Simulation summary

r²SCAN run on ThSrO3 (R3c, No. 161) finished: largest longitudinal piezoelectric stress coefficient = 0.42 C/m², largest longitudinal piezoelectric strain coefficient = 6.8 pC/N, largest longitudinal piezoelectric voltage coefficient = 43.6 mV m/N, largest piezoelectric shear coefficient = 7.7 pC/N, hydrostatic piezoelectric coefficient = 1.1 pC/N, largest coupling of a longitudinal thickness vibration = 0.9 %